First-principles data

According to PBEsol+DMFT, Co4Al3Ge in P4/mmm has a largest persistent d-electron local moment in the paramagnet of 0.278 Bohr magnetons, a largest instantaneous d-shell magnetic moment of 1.339 Bohr magnetons and a quasiparticle mass enhancement factor m*/m_b of 1.516.